First-principles data

When K<sub>6</sub>ZnAs<sub>2</sub>Te [R-3m] is calculated with G0W0@r²SCAN, the calculated G0W0 band gap is 2.23 eV.

We ran GGA-PBEsol on Hf<sub>2</sub>Sb [I4/mmm] and found that its calculated VBM–CBM gap is 0.00 eV.

We ran r²SCAN on the (101) surface of Ba2CdTi2O7 [P-421m] and found that its ionization potential is 5.31 eV.

When AlHfTe<sub>2</sub> [P-3m1] is calculated with r²SCAN, the ρ is 7.04 g/cm³, the decomposition energy ΔE<sub>d</sub> (compound minus competing phases) is 412 meV atom⁻¹, the cohesive energy E<sub>c</sub> is 3.99 eV atom⁻¹ and the electronic DOS g(E<sub>F</sub>) is 0.37 per eV per atom.